DFT results

Crystal & Symmetry & Functional & Calculated E$_{g}$^dir − E$_{g}$ (optimally tuned hybrid) [eV] \\
\hline
Sc$_{2}$CdSe$_{4}$ & Fd$\bar{3}$m, cubic & an optimally tuned hybrid (PBE-based, with a spin-orbit correction) & 0.00 \\